First-principles data

| Compound | System | Theory | Remark | Result |
|---|---|---|---|---|
| amorphous In-Ga-Zn oxide (In:Ga:Zn = 2:1:3) | Zn atom (bonded to 4 O; 3.83 Å from the defect) at an O vacancy (charge +2; the missing O was bonded to 1 In, 1 Ga and 2 Zn; nearest metals Zn at 2.1 Å, Zn at 2.3 Å, In at 2.4 Å, Ga at 2.4 Å and Zn at 3.3 Å) | DFT-r2SCAN | not checked against measurements; a learned potential made the glass; without the cell's charged background, about 0.2 eV higher per unit of positive charge; with the core hole its sign may differ | Zn 1s binding energy shift in the initial-state approximation, relative to the Zn mean in the pristine film 0.42 eV; Zn 1s binding energy shift in the initial-state approximation, relative to the same atom without the defect 0.16 eV |
| 6-layer stack of BN in Ab Bc Ab Ca Bc Ca stacking | stacking sequence read from the bottom up, capital letters denote anions | r2SCAN+rVV10 | not checked against measurements | energy of the top of the valence band measured from the vacuum level on the upper side, at 0.95 of the distance from Γ to K -6.019 eV; VBM weight on layer 1 from the bottom 0.00 %; VBM weight on layer 2 from the bottom 0.00 %; VBM weight on layer 3 from the bottom 0.00 %; VBM weight on layer 4 from the bottom 7 %; VBM weight on layer 5 from the bottom 79 % |